According to r²SCAN, the 193Ir Mössbauer parameters of trigonal FeGeIrO6 (No. 163) has an isomer shift at Ir nuclei with respect to a metallic Ir absorber of -0.08 mm/s.

At the r²SCAN level, the 193Ir Mössbauer spectrum of Ni4Ir2Pt3 (C2/m) shows an isomer shift at Ir nuclei with respect to a metallic Ir absorber of 0.32 mm/s.

According to r²SCAN, the 193Ir Mössbauer parameters of orthorhombic IrYSi2 (No. 71) has an isomer shift at Ir nuclei with respect to a metallic Ir absorber of 0.73 mm/s.

According to r2SCAN+rVV10, the 193Ir Mössbauer parameters of triclinic IrPdSe6 (No. 2) has an isomer shift at Ir nuclei with respect to a metallic Ir absorber of -0.59 mm/s.